First-principles data

InGaZnO4 (amorphous), O atom (bonded to 1 Ga and 2 Zn; 2.58 Å from the defect) at interstitial H (charge -1; as H on metal; nearest metals Ga at 1.7 Å, Zn at 1.7 Å, Zn at 2.8 Å, Ga at 3.1 Å and Zn at 3.2 Å) | LAK on r2SCAN geometries (remark: such values missed their lab check; a learned potential made the glass; usually not the lowest form at this charge) | ¹⁷O quadrupole coupling constant (C_Q) -4.32 MHz
amorphous HfO2 surface bearing 6.7 OH groups per nm², inhibitor layer of benzenethiol (bound by PhSH + OH* → C6H5S* + H2O), A = 1.19 nm² per cell | ωB97M-V//r2SCAN+rVV10 (remark: r2SCAN+rVV10 missed its lab check on layers' densities and losses; one patch of a glass that a learned potential made; the full layer is unfavourable at 200 °C and 100 Pa) | saturation density of molecules, until sites are exhausted or further molecules bind over 0.7 eV more weakly than the first 4.2 molecules per nm²
hydroxylated α-cristobalite SiO2(101) (single silanols, 4.9 OH/nm²), band of the antisymmetric N-C stretch of CH3 bonded to N (mixed with the rock of CH3 bonded to N; skeletal bend at Si bonded to C, two N and O; the lower in wavenumber of 2 such; one mode per cell) at the reacting site after the step O-H* + SiMe2(NMe2)2 → O-SiMe(NMe2)2* + CH4, in-plane cell area of 1.6 nm² | DFT-PBEsol (remark: such values missed their lab check in r2SCAN+rVV10; the product may have lower forms) | vibrational frequency in the harmonic approximation 1147 1/cm
surface step CH3C(C)CHC(C)CH* + O* → CH3C(C)CHC(C)C* + OH* on the (0001) face of ruthenium | rev-vdW-DF2 | length of the breaking C-H bond in the transition state 1.48 Å | H-O separation at the saddle point for the nascent bond 1.28 Å | absolute value of the transition-state imaginary frequency, frozen slab 1673 1/cm | q_Bader(ads) at the TS -2.04 e | ΔZPE‡ (forward) -0.16 eV
H/Si(100)-(2×1) at 1 ML coverage (one H on each dimerized Si), band of the Si-H stretch of SiH bonded to three Si (one mode per cell) at the reacting site before the step Si-H* + HfCl4 → Si-HfCl3* + HCl, in-plane cell area of 1.2 nm² | DFT-PBEsol (remark: not checked against measurements) | IR intensity per cell with the field normal to the surface 13 km/mol